First-principles data

Crystal; Space group; System; Functional; Remark; Result; experimental value
Mg₃Y₃PdAuCu; #143; neutral interstitial Y, 27-atom supercell, referenced to the pure elements; SCAN+rVV10; doubtful: it includes the strain energy of another functional's geometry; formation energy 2.78 eV; -
SrMg5P4; P-3m1; (11-20) surface, 6.3 Å film; HSE06 hybrid DFT; -; specific surface energy 0.94 J m-2; -
Nb₄Co₃Ni₅; #38; -; r2SCAN meta-GGA; -; net magnetization 0.32 Bohr magnetons per atom; -
Ta₃W₂Mo (100); #10; 8.4 Å thin film; HSE06 hybrid DFT; -; calculated band-gap energy 0.00 eV; -
Fe₅CoRh₂; #139; -; DFT (PBEsol); -; atomic volume 12.1 Å^3/atom; -
Y₄CuSn₈; #25; Hf substitutional on Y (site 3 of 4), site fraction 1/8; r2SCAN meta-GGA; -; "length of lattice vector a 4.308 Å; b lattice parameter 4.347 Å; unit-cell parameter c 17.24 Å; mean distance between the dopant and its 10 nearest neighbours 3.190 Å; change in average atomic volume -1.836 %"; -
BaSi₂; #212; Lu substitutional on Ba, site fraction 1/8; HSE06 hybrid DFT; -; "calculated width of the largest electronic gap close to E_F 0.402 eV; calculated electronic gap between occupied and empty levels 0.000 eV"; undoped BaSi2 (orthorhombic): band gap 1.3 eV (polycrystal, resistivity vs temperature)
Ga₆Al₄As₅P₃Sb₂; #5; -; HSE06 hybrid DFT; -; atomic volume 23.2 Å^3/atom; -
Ga3Al4BN8; Cm; -; HSE06 hybrid DFT; -; "calculated width of the largest electronic gap close to E_F 4.282 eV; calculated electronic gap between occupied and empty levels 4.282 eV"; -
CdAl₂SnO₆; #146; Tl substitutional on Cd, site fraction 1/7; r2SCAN meta-GGA; doubtful: the moment doesn't fit the electron count, so bands are partly filled on this k-mesh; "total magnetic moment per cell 0.750 μ_B; largest local spin magnetic moment μ_spin 0.185 μ_B"; -
AgCu₃Au₄Sn₄; #12; -; HISS; -; calculated band-gap energy 0.00 eV; -
V₃Pd₄; #191; neutral vanadium on the Pd site (14-fold site), 28-site supercell; r²SCAN+SOC; -; electronic density of states near the Fermi level (within about 0.4 eV) 0.873 states/eV per atom; -
antiperovskite Co₃CuN; -; B substitutional on N, site fraction 1/8; r2SCAN meta-GGA; -; "length of lattice vector a 3.735 Å; mean distance between the dopant and its 6 nearest neighbours 1.885 Å; change in average atomic volume 0.801 %"; -
wolframite-type NiMoO₄; -; Ta substitutional on Ni, site fraction 1/4; TM; "not the ground state; doubtful: it includes the strain energy of another functional's geometry"; energy of substitution -3.85 eV; -
Zr₂Ni₂In (100); #65; 7.8 Å thin film; r2SCAN meta-GGA; -; electronic density of states near the Fermi level (within about 0.2 eV) 0.880 states/eV per atom; -
Ba₂SiSe₄; #40; neutral missing Ba atom (8-fold site), 28-site supercell; r2SCAN meta-GGA; doubtful: the moment doesn't fit the electron count, so bands are partly filled on this k-mesh; "total magnetic moment per cell 1.498 μ_B; largest local spin magnetic moment μ_spin 0.361 μ_B"; -
B2 CoFe; Pm-3m; Sb substituting for Fe, 1 in 16; r2SCAN meta-GGA; -; "electronic density of states near the Fermi level (within about 0.4 eV) 0.448 states/eV per atom; spin polarisation near the Fermi level -40.47 %; total magnetic moment per cell 74.11 μ_B; largest local spin magnetic moment μ_spin 3.137 μ_B"; -
Sc₅Ga₂N₇; #12; -; GW (G0W0@r²SCAN); -; calculated smallest direct gap 2.182 eV; -
ZrTi2Nb6; C2/m; (010) surface, 9.2 Å film; HSE06 hybrid DFT; -; workfunction 4.45 eV; -
MgPtAu6; C2/m; neutral Au-on-Pt antisite, 32-atom cell; DFT (PBEsol); -; electronic density of states near the Fermi level (within about 0.4 eV) 0.325 states/eV per atom; -
HfPdSi; #62; neutral Hf on the Pd site, 24-atom supercell, referenced to the pure elements; HSE06 hybrid DFT; doubtful: it includes the strain energy of another functional's geometry; formation energy 2.26 eV; -
NbTi₃O₈; #25; -; HSE12s; -; electronic density of states near the Fermi level (within about 0.4 eV) 0.277 states/eV per atom; -
Ca₂IrO₄; #65; neutral Ir on the Ca site, 28-atom supercell, referenced to the pure elements; HSE06 hybrid DFT; doubtful: it includes the strain energy of another functional's geometry; formation energy 5.33 eV; -
Hf₄Mn; #87; -; DFT (PBEsol); -; atomic volume 19.0 Å^3/atom; -
NiAs-type IrSb (112̄0); -; 8.0 Å thin film; optPBE-vdW; -; workfunction 5.07 eV; -
Ba₂Nb₅O₉; #123; Lu substitutional on Ba, site fraction 1/4; WC; doubtful: it includes the strain energy of another functional's geometry; energy of substitution 2.53 eV; -
ZnGa4Al5; P2/m; -; HSE06 hybrid DFT; -; calculated band-gap energy 0.00 eV; -
BNbO₄ (110); #216; 5.4 Å thin film; HSE06 hybrid DFT; -; ionization potential 6.09 eV; -
LuF₃; #221; neutral interstitial F, 32-site supercell; r²SCAN0; -; "calculated electronic gap between occupied and empty levels 5.067 eV; total magnetic moment per cell 1 μ_B; largest local spin magnetic moment μ_spin 0.503 μ_B"; -
AlBiS₂ (112̄0); #166; 7.0 Å thin film; HISS; -; calculated smallest direct gap 0.752 eV; -
HfNb₄C₃; #194; -; HSE06 hybrid DFT; -; "electronic density of states near the Fermi level (within about 0.4 eV) 0.394 states/eV per atom; elastic tensor component C11 338.1 GPa; elastic tensor component C12 261.9 GPa; elastic tensor component C13 117.7 GPa; elastic tensor component C33 443.1 GPa; elastic tensor component C44 -514.8 GPa"; -
CdIn₄As₄Se; #160; -; PET-OMAD-S (machine-learned potential); -; lowest zone-centre optic mode frequency (negative when imaginary) 29.35 cm^-1; -